Calculated properties

Task: estimate the r²SCAN result for tetragonal TiNbRhIr in I4̄m2, #119.
Answer: resistivity × MFP, worst axis 9.12 ×10⁻¹⁶ Ω m²

Task: estimate the r²SCAN result for Sc2RhSi3 in Cm.
Answer: resistivity × MFP, worst axis 19.2 ×10⁻¹⁶ Ω m²

Task: estimate the r²SCAN result for Sr2Ca5Ni2 in Cmce.
Answer: resistivity × MFP, worst axis 82.4 ×10⁻¹⁶ Ω m²

Q: What does r2SCAN+rVV10 give for BaSr2In2Sb4 in C2/m?
A: The resistivity × MFP, worst axis is 513 ×10⁻¹⁶ Ω m².